{"compound": "AsBi2In2Na2Sb5", "space_group": "Pm", "method": "r²SCAN", "shear modulus G [GPa]": 14, "modulus of elasticity [GPa]": 34}
{"compound": "In3S3Se", "space_group": "R3m", "system": "wavelength: 555, thickness: 200", "method": "PBEsol, from the optical spectrum", "plasma frequency of the Drude term [eV]": 3.42}
{"compound": "InK3P2", "space_group": "Ibam", "method": "r²SCAN+rVV10", "volume per atom [A^3/atom]": 30.8}
{"compound": "CsO6VW", "space_group": "Cc", "method": "HSEsol", "theoretical smallest valence-to-conduction band separation at the same k-point [eV]": 4.27, "ρ_calc [g/cm³]": 6.00}
{"compound": "Mo5N4", "space_group": "R-3m", "method": "r²SCAN", "ΔE vs. competing phases [meV/atom]": 22, "density of states at the Fermi level [per eV per atom]": 0.44}
{"compound": "BaB3C12N3H", "space_group": "P-6", "system": "spin-orbit: if heavy", "method": "r²SCAN", "electrical resistivity of a square nanowire 8 nm wide at 300 K (r2SCAN, with any SOC correction) [μΩ cm]": 14.7}
{"compound": "rock-salt AlP", "space_group": "Fm-3m", "method": "r²SCAN", "ρ_calc [g/cm³]": 2.99, "ΔE vs. competing phases [meV/atom]": 369, "cohesive energy [eV per atom]": 3.86, "density of states at the Fermi level [per eV per atom]": 0.31, "measured": "AlP (F-43m): density 2.38 g/cm³ (298 K); AlP (sphalerite, F-43m): cohesive energy 186.85 kcal/mol (heat of atomization from formation and evaporation heats)"}
{"compound": "AuRb", "space_group": "Fm-3m", "method": "r²SCAN+rVV10", "ρ_calc [g/cm³]": 5.85, "ΔE vs. competing phases [meV/atom]": 111, "cohesive energy [eV per atom]": 2.47, "measured": "AuRb (CsCl type, Pm-3m): density 6.78 g/cm³"}
{"compound": "PbSc3Te6", "space_group": "C2/m", "method": "r²SCAN", "theoretical smallest valence-to-conduction band separation at the same k-point [eV]": 0.42}
{"compound": "CrLi2O8W2", "space_group": "P-1", "system": "gap: HSE06, wavelength: 207, period: 107, width: 32, height: 161", "method": "r²SCAN+U with the gap of HSE06, with independent particles", "index of refraction of the film at 207 nm": 2.21, "k_film(207 nm)": 1.27}
{"compound": "B4RuV(001) slab", "space_group": "Pmmn", "method": "r²SCAN", "surface energy γ [J/m2]": 2.92}
{"compound": "Fe3Al7N10", "space_group": "R3m", "system": "(11-20) surface", "method": "r²SCAN", "ionization potential (IP) [eV]": 4.75}
{"compound": "BaPbZrPoO6", "space_group": "C2/c", "system": "(100) surface", "method": "r²SCAN", "remark": "perhaps lowered by a distortion", "surface energy γ [J/m2]": 0.63}
{"compound": "ordered Hg0.25Zn0.75Sb2", "space_group": "P21", "system": "temperature: 600, bands: hse06, carriers: holes, doping: 19", "method": "AMSET without the carriers' screening of phonons (r²SCAN's bands fitted to HSE06's, with spin-orbit coupling)", "polar optical phonon scattering rate of holes in the pure crystal at 600 K [per ps]": 25.6, "AMSET thermopower at 600 K for 10¹⁹ cm⁻³ hole doping [μV K⁻¹]": 352}
{"compound": "SnTaS2", "space_group": "R-3m", "method": "r²SCAN", "shear modulus G [GPa]": 26, "modulus of elasticity [GPa]": 70}
{"compound": "GaInSe3", "space_group": "Cc", "method": "r²SCAN+rVV10", "ρ_calc [g/cm³]": 5.19, "ΔE vs. competing phases [meV/atom]": 15, "cohesive energy [eV per atom]": 3.44}
{"compound": "AsGeK", "space_group": "P63mc", "system": "wavelength: 630, thickness: 600, diameter: 10, bias: 0.5, gap: HSE06, bands: semilocal", "method": "HSE06, with r²SCAN's spin-orbit correction", "theoretical bandgap of the photodiode absorber [eV]": 0.88}
{"compound": "half-Heusler ZrNiGe", "space_group": "F-43m", "method": "Meep, on r²SCAN with the gap of HSE06", "wire-grid polarizer extinction ratio at 365 nm [dB]": 51.9, "wire-grid polarizer transmittance at 365 nm [%]": 54}
{"compound": "Ca4LaN3", "space_group": "R-3m", "method": "vdW-DF-cx", "magnetic moment per atom [Bohr magnetons per atom]": 0.00}
{"compound": "Na2Cd3SnO6", "space_group": "Fddd", "system": "(001) surface", "method": "r²SCAN", "surface energy γ [J/m2]": 0.82}
{"compound": "InLuO7SbY", "space_group": "Imma", "method": "r²SCAN", "ΔE vs. competing phases [meV/atom]": 23, "cohesive energy [eV per atom]": 5.76}
{"compound": "AlCrN4O2P2", "space_group": "Cm", "method": "r²SCAN", "volume per atom [A^3/atom]": 9.1}
{"compound": "CaMnB4", "space_group": "P4/mmm", "method": "r²SCAN", "volume per atom [A^3/atom]": 10.8}
{"compound": "Ti4GeN3", "space_group": "P63/mmc", "method": "r²SCAN", "incompressibility [GPa]": 225}